Relaxed structures from a DFT study of Ta substituting for Ni at the Σ9 (221)[1-10] symmetric tilt grain boundary in CsCl-type NiAl

They can include metastable forms and reference structures, such as a clean host or a free molecule. Learned potentials proposed many of the starting structures, and made any amorphous part.

A periodic cell (Al84Ni83Ta), relaxed in r2SCAN with the first 21 atoms held:
168
Lattice="6.075 6.075 0 -6.075 6.075 0 0 0 27.7289" pbc="T T T"
Al -4.05 4.291 0.31
Al 0 4.291 0.31
Al 4.05 4.291 0.31
Ni 0 2.107 1.282
Ni -4.05 6.519 1.345
Ni 0 6.519 1.345
Ni 4.05 6.519 1.345
Ni -2.025 8.182 1.282
Ni 2.025 8.182 1.282
Ni -2.025 4.365 26.165
Ni 2.025 4.366 26.165
Ni 0 10.44 26.165
Ni -4.05 5.968 26.339
Ni 0 5.968 26.339
Ni 4.05 5.968 26.339
Al -2.025 2.268 27.45
Al 2.025 2.268 27.45
Al 0 8.343 27.45
Al 0 0.327 27.491
Al -2.025 6.402 27.491
Al 2.025 6.402 27.491
Al -2.024 5.587 2.272
Al 2.024 5.587 2.272
Al 0 11.661 2.271
Al -2.028 2.746 2.73
Al 2.026 2.746 2.729
Ni -4.054 4.21 2.725
Ni -0.002 4.211 2.726
Ni 4.05 4.21 2.726
Al -0.001 8.818 2.731
Ni 0 1.601 3.642
Ni -2.023 7.671 3.646
Ni 2.021 7.671 3.645
Al -4.051 6.273 3.982
Al 0 6.27 3.99
Al 4.05 6.273 3.982
Ni -2.029 4.821 4.513
Ni 2.026 4.821 4.513
Ni -0.001 10.895 4.513
Al -0.001 3.539 5.016
Al -2.024 9.607 5.015
Al 2.022 9.607 5.015
Ni -2.026 2.183 5.403
Ni 2.023 2.183 5.404
Ni -0.001 8.251 5.42
Al -0.001 0.825 5.922
Al -2.026 6.892 5.93
Al 2.024 6.893 5.929
Ni -4.056 5.561 6.372
Ni -0.001 5.562 6.391
Ni 4.054 5.561 6.372
Al -2.029 4.207 6.88
Al 2.025 4.207 6.88
Al -0.002 10.276 6.881
Ni -0.002 2.865 7.367
Ni -2.023 8.923 7.366
Ni 2.018 8.924 7.366
Al -4.052 7.596 7.795
Al -0.002 7.591 7.818
Al 4.047 7.596 7.794
Ni -0.002 0.163 8.305
Ni -2.028 6.238 8.331
Ni 2.024 6.239 8.33
Al -4.053 4.887 8.731
Al 4.048 4.886 8.731
Al -0.003 4.899 8.767
Ni -2.027 3.573 9.25
Ni 2.022 3.573 9.25
Ni -0.002 9.652 9.272
Al -0.003 2.159 9.718
Al -2.025 8.23 9.741
Al 2.019 8.23 9.741
Ni -4.057 6.865 10.094
Ni -0.003 6.894 10.146
Ni 4.051 6.865 10.092
Al -2.024 5.614 10.847
Al 2.018 5.614 10.847
Al -0.003 11.708 10.821
Ni -4.043 4.165 11.018
Ni 4.039 4.166 11.018
Ni -0.002 4.134 11.057
Al -2.044 2.822 11.572
Al 2.038 2.824 11.572
Al -0.003 8.98 11.632
Ni -0.003 1.81 12.215
Ni -1.993 7.827 12.258
Ni 1.986 7.827 12.258
Ni -0.003 6.17 12.427
Ni -4.017 6.263 12.41
Ni 4.011 6.264 12.409
Al -2.095 9.954 13.443
Al 2.091 9.954 13.441
Al -0.004 12.058 13.524
Al -0.004 3.835 13.57
Al -2.005 5.791 13.61
Al 1.999 5.79 13.61
Al -0.004 7.801 14.095
Al -4 7.939 14.14
Al 3.994 7.938 14.141
Ni -4.085 5.685 15.079
Ni 4.079 5.682 15.082
Ni -2.088 4.01 15.176
Ni 2.079 4.01 15.176
Ni -0.003 5.626 15.223
Ta 0 10.174 15.319
Al -0.003 0.603 16.16
Al -2.049 6.541 16.155
Al 2.042 6.541 16.156
Al -0.003 3.367 16.612
Ni -4.085 7.923 16.608
Ni 4.081 7.922 16.608
Ni -0.003 7.982 16.583
Al -2.151 9.32 16.86
Al 2.146 9.318 16.865
Ni -1.981 4.507 17.593
Ni 1.976 4.507 17.593
Ni -0.003 10.449 17.689
Al -4.086 5.846 17.869
Al 4.079 5.847 17.87
Al -0.004 5.887 17.908
Ni -0.003 1.249 18.442
Ni -2.054 7.254 18.431
Ni 2.046 7.253 18.431
Al -2.025 2.528 18.926
Al 2.019 2.529 18.926
Al -0.003 8.516 18.967
Ni -0.003 3.902 19.36
Ni -2.013 9.955 19.368
Ni 2.008 9.955 19.369
Al -2.04 5.238 19.875
Al 2.034 5.238 19.875
Al -0.003 11.345 19.907
Ni -0.003 6.549 20.338
Ni -4.063 6.587 20.302
Ni 4.057 6.586 20.302
Al -0.003 1.874 20.811
Al -2.033 7.93 20.81
Al 2.027 7.929 20.81
Ni -2.032 3.218 21.286
Ni 2.025 3.218 21.286
Ni -0.003 9.285 21.289
Al -4.056 4.561 21.747
Al 4.049 4.561 21.747
Al -0.003 4.547 21.751
Ni -2.027 5.918 22.263
Ni 2.02 5.918 22.264
Ni -0.004 12.01 22.278
Al -4.05 7.27 22.679
Al -0.003 7.266 22.691
Al 4.044 7.271 22.679
Ni -0.003 2.51 23.196
Ni -2.025 8.586 23.191
Ni 2.02 8.586 23.191
Al -2.03 3.929 23.663
Al 2.026 3.929 23.663
Al -0.002 10.007 23.66
Ni -4.051 5.286 24.047
Ni 4.046 5.287 24.047
Ni -0.003 5.27 24.053
Al -0.002 0.481 24.763
Al -2.024 6.556 24.757
Al 2.02 6.556 24.757
Ni -4.051 8.026 24.977
Ni -0.003 8.031 24.979
Ni 4.045 8.026 24.977
Al -0.001 3.249 25.534
Al -2.025 9.33 25.529
Al 2.024 9.33 25.529

A slab (Al84Ni83Ta), relaxed in r2SCAN with the first 21 atoms held:
168
Lattice="6.075 6.075 0 -6.075 6.075 0 0 0 39.63" pbc="T T F"
Ni -2.024 4.349 16.581
Ni 2.026 4.349 16.581
Ni 0.001 10.424 16.581
Ni -4.049 5.957 16.733
Ni 0.001 5.957 16.733
Ni 4.051 5.957 16.733
Al -2.024 2.251 17.849
Al 2.026 2.251 17.849
Al 0.001 8.326 17.849
Al 0.001 0.313 17.891
Al -2.024 6.388 17.891
Al 2.026 6.388 17.891
Al -4.049 4.27 18.435
Al 0.001 4.27 18.435
Al 4.051 4.27 18.435
Ni 0.001 2.087 19.417
Ni -2.024 8.162 19.417
Ni 2.026 8.162 19.417
Ni -4.049 6.499 19.472
Ni 0.001 6.499 19.472
Ni 4.051 6.499 19.472
Al 0.003 0.61 6.497
Al -2.023 6.685 6.497
Al 2.027 6.685 6.497
Ni -4.047 8.02 7.014
Ni 0.003 8.02 7.014
Ni 4.053 8.02 7.014
Al 0.002 3.303 7.236
Al -2.023 9.378 7.236
Al 2.027 9.378 7.236
Ni -2.023 4.577 7.86
Ni 2.027 4.577 7.86
Ni 0.002 10.651 7.86
Al -4.048 5.935 8.209
Al 0.001 5.935 8.208
Al 4.051 5.935 8.208
Ni 0.002 1.224 8.837
Ni -2.023 7.299 8.837
Ni 2.027 7.299 8.837
Al -2.024 2.574 9.283
Al 2.026 2.574 9.283
Al 0.001 8.649 9.284
Ni 0.001 3.94 9.694
Ni -2.024 10.015 9.694
Ni 2.026 10.014 9.694
Al -2.024 5.276 10.211
Al 2.026 5.276 10.211
Al 0.001 11.351 10.211
Ni -4.049 6.618 10.672
Ni 0.001 6.618 10.672
Ni 4.051 6.618 10.672
Al 0.001 1.906 11.177
Al -2.024 7.981 11.177
Al 2.026 7.981 11.177
Ni -2.024 3.257 11.645
Ni 2.026 3.257 11.645
Ni 0 9.332 11.645
Al -4.049 4.59 12.102
Al 0.001 4.59 12.102
Al 4.051 4.59 12.102
Ni -2.025 5.953 12.624
Ni 2.024 5.953 12.624
Ni -0.001 12.028 12.623
Al -4.05 7.306 13.047
Al 0 7.306 13.047
Al 4.05 7.306 13.047
Ni 0 2.539 13.568
Ni -2.025 8.614 13.568
Ni 2.025 8.614 13.568
Al -2.025 3.952 14.038
Al 2.025 3.952 14.038
Al 0 10.027 14.038
Ni -4.051 5.315 14.409
Ni -0.001 5.315 14.409
Ni 4.049 5.315 14.409
Al 0 0.491 15.147
Al -2.025 6.566 15.147
Al 2.025 6.566 15.147
Ni -4.051 8.033 15.359
Ni -0.001 8.033 15.359
Ni 4.049 8.033 15.359
Al 0.001 3.278 15.898
Al -2.024 9.354 15.898
Al 2.025 9.354 15.897
Al -2.023 5.577 20.414
Al 2.027 5.575 20.414
Al 0 11.645 20.414
Al -2.027 2.722 20.871
Al 2.025 2.724 20.87
Ni -4.05 4.189 20.867
Ni -0.004 4.193 20.864
Ni 4.053 4.188 20.871
Al 0.003 8.795 20.874
Ni -0.006 1.58 21.79
Ni -2.021 7.662 21.8
Ni 2.027 7.652 21.803
Al 4.052 6.247 22.144
Al -4.049 6.255 22.127
Al 0.001 6.251 22.141
Ni -2.03 4.808 22.666
Ni 2.028 4.803 22.663
Ni 0.005 10.877 22.669
Al -0.001 3.522 23.159
Al -2.018 9.594 23.18
Al 2.025 9.582 23.171
Ni -2.021 2.158 23.576
Ni 2.024 2.166 23.551
Ni 0.001 8.227 23.587
Al 0.003 0.798 24.076
Al -2.024 6.875 24.089
Al 2.031 6.86 24.092
Ni -4.053 5.532 24.525
Ni -0.001 5.533 24.552
Ni 4.069 5.537 24.571
Al -2.029 4.18 25.044
Al 2.037 4.187 25.039
Al 0.004 10.248 25.054
Ni -0.005 2.834 25.499
Ni -2.004 8.906 25.548
Ni 2.022 8.874 25.524
Al -4.044 7.567 25.941
Al 0.003 7.561 25.996
Al 4.051 7.568 25.984
Ni -0.001 0.134 26.469
Ni -2.023 6.204 26.492
Ni 2.038 6.218 26.506
Al -4.054 4.834 26.891
Al 0.004 4.851 26.932
Al 4.065 4.862 26.972
Ni -2.034 3.549 27.431
Ni 2.041 3.534 27.389
Ni 0.005 9.625 27.456
Al -0.005 2.165 27.852
Al -2.003 8.203 27.924
Al 2.014 8.203 27.961
Ni -4.095 6.796 28.217
Ni 4.092 6.891 28.319
Ni -0.003 6.796 28.361
Al -2.091 5.603 29.034
Al 2.126 5.567 28.962
Al -0.025 11.68 29.074
Ni -4.07 4.185 29.225
Ni 0.025 4.215 29.315
Ni 4.045 4.115 29.353
Al 2.032 2.658 29.624
Al -2.084 2.861 29.764
Al 0.04 8.98 29.81
Ni -0.095 1.742 30.274
Ni -1.908 7.816 30.485
Ni -3.995 6.332 30.594
Ni 3.894 6.241 30.715
Ni 1.991 7.911 30.656
Ta 0.114 6.276 30.829
Ni 1.99 4.384 31.202
Al -4.01 4.059 31.702
Al 0.02 0.07 31.85
Al -0.223 3.684 31.777
Al -1.804 10.027 31.859
Al 1.93 2.08 32.22
Al -2.149 6.476 32.422
Al 4.026 8.05 32.405
Al 2.231 6.238 32.662
Al 0.188 8.205 32.673
Ni -2.106 4.24 33.125
Ni -0.043 5.719 33.108
Ni -4.183 5.904 33.222
Ni 0.142 10.395 33.287
Ni 4.388 5.874 33.351

A slab (Al84Ni83Ta), relaxed in r2SCAN with the first 21 atoms held:
168
Lattice="6.075 6.075 0 -6.075 6.075 0 0 0 39.63" pbc="T T F"
Ni -2.024 4.349 16.581
Ni 2.026 4.349 16.581
Ni 0.001 10.424 16.581
Ni -4.049 5.957 16.733
Ni 0.001 5.957 16.733
Ni 4.051 5.957 16.733
Al -2.024 2.251 17.849
Al 2.026 2.251 17.849
Al 0.001 8.326 17.849
Al 0.001 0.313 17.891
Al -2.024 6.388 17.891
Al 2.026 6.388 17.891
Al -4.049 4.27 18.435
Al 0.001 4.27 18.435
Al 4.051 4.27 18.435
Ni 0.001 2.087 19.417
Ni -2.024 8.162 19.417
Ni 2.026 8.162 19.417
Ni -4.049 6.499 19.472
Ni 0.001 6.499 19.472
Ni 4.051 6.499 19.472
Al 0.003 0.611 6.495
Al -2.022 6.686 6.495
Al 2.028 6.686 6.495
Ni -4.047 8.021 7.011
Ni 0.003 8.021 7.011
Ni 4.053 8.021 7.011
Al 0.003 3.305 7.235
Al -2.022 9.38 7.235
Al 2.028 9.38 7.235
Ni -2.022 4.578 7.859
Ni 2.028 4.578 7.859
Ni 0.003 10.653 7.859
Al -4.048 5.937 8.207
Al 0.002 5.937 8.207
Al 4.052 5.937 8.207
Ni 0.002 1.226 8.836
Ni -2.023 7.301 8.836
Ni 2.027 7.301 8.836
Al -2.024 2.575 9.282
Al 2.026 2.575 9.282
Al 0.001 8.65 9.282
Ni 0.002 3.941 9.693
Ni -2.023 10.016 9.693
Ni 2.027 10.016 9.693
Al -2.024 5.278 10.21
Al 2.026 5.278 10.209
Al 0.001 11.353 10.209
Ni -4.049 6.619 10.671
Ni 0.002 6.619 10.671
Ni 4.051 6.619 10.671
Al 0.001 1.907 11.176
Al -2.024 7.982 11.176
Al 2.026 7.982 11.176
Ni -2.024 3.258 11.644
Ni 2.026 3.258 11.644
Ni 0.001 9.333 11.644
Al -4.049 4.591 12.101
Al 0.001 4.591 12.102
Al 4.051 4.591 12.102
Ni -2.025 5.954 12.623
Ni 2.025 5.954 12.623
Ni -0.001 12.029 12.623
Al -4.05 7.307 13.046
Al 0 7.307 13.046
Al 4.05 7.307 13.046
Ni 0 2.54 13.567
Ni -2.025 8.615 13.567
Ni 2.025 8.615 13.567
Al -2.025 3.953 14.037
Al 2.025 3.953 14.037
Al 0 10.028 14.037
Ni -4.051 5.316 14.408
Ni -0.001 5.317 14.409
Ni 4.049 5.316 14.408
Al 0 0.491 15.147
Al -2.025 6.566 15.147
Al 2.025 6.566 15.147
Ni -4.051 8.033 15.358
Ni -0.001 8.033 15.358
Ni 4.049 8.033 15.358
Al 0.001 3.279 15.897
Al -2.024 9.354 15.897
Al 2.026 9.354 15.897
Al -2.024 5.57 20.411
Al 2.026 5.568 20.413
Al 0 11.645 20.411
Al -2.025 2.719 20.873
Al 2.025 2.719 20.874
Ni -4.051 4.188 20.866
Ni -0.001 4.187 20.868
Ni 4.049 4.187 20.868
Al 0 8.794 20.874
Ni -0.002 1.575 21.798
Ni -2.024 7.65 21.797
Ni 2.024 7.648 21.795
Al -4.05 6.248 22.132
Al 0 6.246 22.136
Al 4.05 6.246 22.136
Ni -2.025 4.797 22.661
Ni 2.024 4.796 22.666
Ni -0.001 10.873 22.661
Al 0 3.509 23.17
Al -2.025 9.584 23.169
Al 2.024 9.584 23.164
Ni 2.024 2.15 23.577
Ni -2.027 2.15 23.573
Ni -0.001 8.226 23.573
Al -0.002 0.789 24.092
Al -2.025 6.864 24.092
Al 2.024 6.862 24.089
Ni -4.051 5.532 24.529
Ni -0.002 5.529 24.542
Ni 4.05 5.529 24.541
Al -2.026 4.175 25.041
Al 2.024 4.172 25.049
Al -0.002 10.251 25.041
Ni -0.003 2.82 25.527
Ni -2.025 8.895 25.527
Ni 2.024 8.892 25.515
Al -4.052 7.556 25.983
Al -0.001 7.558 25.979
Al 4.047 7.558 25.98
Ni -0.007 0.125 26.499
Ni -2.02 6.199 26.499
Ni 2.024 6.197 26.496
Al -4.052 4.857 26.898
Al 0.002 4.855 26.924
Al 4.045 4.855 26.923
Ni -2.023 3.55 27.426
Ni 2.024 3.545 27.442
Ni -0.005 9.625 27.427
Al 0.002 2.119 27.897
Al -2.031 8.194 27.897
Al 2.023 8.194 27.882
Ni -4.052 6.809 28.312
Ni 0.001 6.83 28.313
Ni 4.044 6.83 28.314
Al -2.025 5.582 29.081
Al 2.023 5.57 29.085
Al -0.004 11.657 29.081
Ni -4.051 4.128 29.185
Ni 0.001 4.12 29.23
Ni 4.047 4.121 29.231
Al -2.03 2.802 29.742
Al 0.002 8.877 29.742
Al 2.023 2.771 29.765
Ni -0.02 1.717 30.379
Ni -2.009 7.792 30.379
Ni 2.023 7.78 30.364
Ni 0.005 6.193 30.634
Ni 4.043 6.192 30.634
Ni -4.051 6.174 30.657
Al 2.024 9.859 31.597
Al 0.048 3.79 31.674
Al -2.074 9.864 31.675
Al -2.025 6.023 31.954
Al 2.024 6.005 31.993
Al -0.002 12.098 31.955
Al 0.013 7.906 32.326
Al 4.035 7.905 32.327
Al -4.053 7.854 32.381
Ni 2.023 4.002 33.138
Ni -0.029 5.577 33.141
Ni 4.077 5.576 33.142
Ni -2.037 4.058 33.151
Ni 0.012 10.133 33.151
Ta -4.05 5.392 33.636
